formula & space group & system & functional & remark & result \\
\hline
BeCu2GeTe2Se2 & C2 & - & GW (G0W0@r2SCAN) & - & computed Eg 0.59 eV \\
Ba-Au-Cu compound Ba2AuCu2 & R-3m & lattice fixed to that of Ba2RhCu2 & HSE & - & computed Eg 0.00 eV \\
Ta-Ru-Cu compound Ta3Ru4Cu & Pmmm & +4.5% uniaxial deformation along [001] & r²SCAN & - & distance from copper to the furthest atom in its first coordination sphere 3.166 Å; mean lateral strain ε_lat -1.275 % \\
scandium aluminum gallium nitride (ScAl2Ga2N5) & R3m & - & GGA-PBEsol & - & bulk modulus K 180 GPa \\
Cs2CaCd2Te4 & C2/m & - & r²SCAN & - & lowest optical-branch frequency at the BZ center (negative for an imaginary mode) 40.24 cm^-1; mean electronic dielectric constant ε∞ 5.298; long-wavelength index of refraction (isotropic average) 2.302 \\
Ag2In2SeSTe2 & P1 & - & HSE & - & computed minimum direct energy gap 1.042 eV \\
strontium gold gallium nitride (SrAuGaN) & P4/nmm & - & optB88-vdW & - & computed Eg 0.00 eV \\
Ca2Cu4Te3Se & Cm & - & GGA-PBEsol & - & mean atomic volume 21.9 Å3/atom \\
In3AsS3 & Cm & - & MS-PBEl & - & average electron effective mass 0.14 m_e \\
AlGa3Se4F4 & P3m1 & - & PBEsol+D3 & - & mean atomic volume 20.9 Å3/atom \\
SnSiO4 & Cmmm & shear strain of +4.5% between the [001] and [010] directions & r²SCAN & without LO-TO splitting & highest Γ-point phonon frequency 860 cm^-1 \\
Au2HgGeS2Se2 & C2 & - & TASK & - & average electron effective mass 0.40 m_e \\